DFT results

According to r2SCAN + a Boltzmann size-effect model, Lu2Ni2In [Cmmm, no. 65] ((010) surface on top, current in-plane and orthogonal to [001], single-crystal, purely diffuse surfaces, a the shorter of the a and b axes) (remark: not checked against measurements; its bulk resistivity comes from a calculation that missed its lab check) has a resistivity at 295 K for a film thickness of 5 nm of 14.6 μΩ-cm, a resistivity at 295 K for a film thickness of 10 nm of 12.3 μΩ-cm and a resistivity at 295 K for a film thickness of 20 nm of 11.2 μΩ-cm.